DFT results

oxygen vacancy near the interface of (0001)-oriented Al0.25Ga0.75N with Al2O3, 3.9 Å inside the a-Al2O3 layer, measured from interface 2 with the N-face (000-1) of Al0.25Ga0.75N, site bonded to 4 Al atoms
functional: HSE06
remark: one site in one model; one charge is only metastable; the glass itself may hold the carrier; a lower structure may be missing; this method missed its lab check
trap energy E_T − E_V for the +2/+1 transition, with respect to the Al0.25Ga0.75N valence band: 4.48 eV
conduction band minimum of Al0.25Ga0.75N minus the (+2/+1) charge transition level: -0.76 eV
E(+2/+1) − E_V, with E_V of amorphous Al2O3: 5.20 eV
thermodynamic transition level (+2/+1), energy below the conduction band minimum of amorphous Al2O3: 0.24 eV
trap energy E_T − E_V for the +2/0 transition, with respect to the Al0.25Ga0.75N valence band: 3.90 eV
conduction band minimum of Al0.25Ga0.75N minus the (+2/0) charge transition level: -0.18 eV